Calculated properties

compound & case & theory & remark & result \\
\hline
(100)-oriented anatase TiO$_{2}$/ZrO$_{2}$ superlattice & 2 and 2 cation planes in turn, stress-free, space group Pc, the ideal anatase cell's axes, single domain at 0 K and fixed strain & LDA & the same calculation in r2SCAN+rVV10 missed its lab check; its symmetry isn't settled & k value normal to the layers between fields of ±1 MV/cm 25.8; electric-field-induced polarisation along the stacking direction at 1 MV/cm 2.19 μC/cm²; W$_{st}$ (1 MV/cm, E ⊥ layers) 1.09 J/cm³ \\
the reaction AlI* → Al* + I* on Al/Rh-terminated RhAl(110) precovered with 8.9 O per nm² & 1.01 nm² cell & harmonic transition-state theory on rev-vdW-DF2 & this method missed its lab check on clean surfaces' barriers; the surface itself rearranges; may include a further rebuilding of the surface & log10(k$_{1}$/s⁻¹), forward step, T = 200 °C 3.5; log10(k$_{1}$/s⁻¹), forward step, T = 300 °C 5.0; log10(k$_{1}$/s⁻¹), forward step, T = 400 °C 6.1; log₁₀(k_−1/s⁻¹), reverse step, per site with θ = 1 for each reacting adsorbate, T = 300 °C 5.0 \\